Computed values

- non-crystalline Ga-Zn oxide of metal composition Ga:Zn = 1:5, O atom (bonded to 1 Ga and 3 Zn; 2.97 Å from the defect) at interstitial H (charge +1; as a hydroxyl; nearest metals Zn at 2.4 Å, Zn at 2.6 Å, Zn at 2.6 Å, Zn at 3.0 Å and Ga at 3.0 Å): DFT (r2SCAN) (remark: not checked against measurements; a learned potential made the glass; without the cell's charged background, about 0.2 eV higher per unit of positive charge; with the core hole its sign may differ) O 1s BE shift (initial state only) vs. mean O BE of the defect-free film 0.76 eV, initial-state ΔBE(O 1s) vs. the same atom without the defect 0.21 eV
- amorphous InGaZnO4 generated with a cooling rate of 3 K/ps, Zn atom (with a share of the trapped electrons; neighbours O at 1.89 and 1.95 Å; nearest metal Ga at 2.34 Å; 2.74 Å from the defect) at interstitial H (charge -1; as a hydroxyl; nearest metals Ga at 2.4 Å, Zn at 2.5 Å, Ga at 2.5 Å, Zn at 2.7 Å and Zn at 2.8 Å): HSE06 on r²SCAN geometries (remark: such values missed their lab check; a learned potential made the glass; it may ionize in a larger cell; metals trap two of the electrons, and in HSE06 such forms are almost never as stable as charge +1; includes a lasting rearrangement of the glass) nuclear quadrupole coupling constant C_Q of ⁶⁷Zn 48.2 MHz, asymmetry parameter η of the electric field gradient tensor 0.78